[one-shot HSE06 on r2SCAN+rVV10 orbitals and geometries] unsupported (100) thin film of β-phase (C2/m) Ga2O3 with a thickness of 6 cation layers, indexed on a 12.2 × 3.0 × 5.8 Å cell, 2×1 cell, bare, doped with 1 Mg for Ga and 1 interstitial H per 35 Å² cell, dopants in the middle layers (remark: not checked against measurements): solution energy (taking up rock-salt MgO and H2O and giving off β-Ga2O3) = -0.018 eV per Mg